crystal & space group & system & functional & remark & isotropic ²⁷Al hyperfine coupling a [MHz] & axial ²⁷Al hyperfine coupling b (A∥ = a + 2b) [MHz] \\
\hline
wurtzite AlN & P6$_3$mc, hexagonal & Sc-vacancy pair (Sc$_\text{Al}$–Va$_\text{N}$), charge 0, spin 1/2, about Cs symmetry, nucleus: Al with 3 N at 1.88 to 1.90 Å, 2.93 Å from the atom with the most spin & PBEsol on HSE06 geometries & the isotropic part lacks core polarization & -20.4 & -1.89 \\